Computed values

Crystal, Theory, Nearest surface Co distance from adsorbate Al [angstrom], Shortest bond between an Al atom of the adsorbate and an Al atom of the surface [angstrom], Nearest surface Al distance from adsorbate F [angstrom], Longest Al–F bond in the adsorbed species [angstrom]
AlF3 on the Al/Co-terminated (110) surface of CoAl, rev-vdW-DF2, 2.35, 2.81, 1.93, 1.81